First-principles data

When Rb2GaB5O10·4H2O [C2221] is calculated with r²SCAN, the magnetic moment is 0.00 μB per atom.

When LuPdAl [#189] is calculated with PBEsol, the magnetic moment is 0.00 μB per atom.

We ran r²SCAN+rVV10 on moctezumite (PbUTe2O8) and found that its magnetic moment is 0.00 μB per atom.

When Cs2CuAuO2 [#69] is calculated with r²SCAN, the magnetic moment is 0.00 μB per atom.

We ran HSE06 on FeF3 [Pm-3m] and found that its magnetic moment is 0.00 μB per atom.

When CuCoTiO4 [#74] is calculated with r²SCAN, the magnetic moment is 0.00 μB per atom.

When CaVSiO5 [Cc] is calculated with r²SCAN+U, the magnetic moment is 0.00 μB per atom.

When Re2Ru5B13 [#187] is calculated with r²SCAN, the magnetic moment is 0.00 μB per atom.

When Ba3Er4O9 [#146] is calculated with PBE (remark: 4f moments left out), the magnetic moment is 0.00 μB per atom.

When La2NbReN6 [#7] is calculated with r²SCAN+rVV10, the magnetic moment is 0.00 μB per atom.

When CaGe [#63] is calculated with r²SCAN, the magnetic moment is 0.00 μB per atom.

When TaI3Br [#5] is calculated with r²SCAN+rVV10, the magnetic moment is 0.00 μB per atom.

When Te2Cl (ditellurium chloride) [#62] is calculated with HSEsol, the magnetic moment is 0.00 μB per atom.

When Ti5Te6 [#12] is calculated with r²SCAN+D4, the magnetic moment is 0.17 μB per atom.

We ran r²SCAN on KCr5Te4Se4 [#12] and found that its magnetic moment is 1.07 μB per atom.

When Zr2TaC3 [#71] is calculated with PBE, the magnetic moment is 0.00 μB per atom.

When SrHgO2 [#15] is calculated with r²SCAN, the magnetic moment is 0.00 μB per atom.

We ran r²SCAN on ZrTeCl2 [#62] and found that its magnetic moment is 0.00 μB per atom.

When Tl3NiF5 [#123] is calculated with r²SCAN+U, the magnetic moment is 0.00 μB per atom.

When K2Y3Te4 [#164] is calculated with r²SCAN+rVV10, the magnetic moment is 0.00 μB per atom.

We ran r²SCAN on ordered LuSn1.5Ge0.5 [#11] and found that its magnetic moment is 0.00 μB per atom.

When Rb4NiO5 [P-1] is calculated with r²SCAN+U, the magnetic moment is 0.00 μB per atom.

When La2TmMg [#123] is calculated with PBE (remark: 4f moments left out), the magnetic moment is 0.00 μB per atom.

We ran r²SCAN on VMn2Zn [Fm-3m] and found that its magnetic moment is 1.10 μB per atom.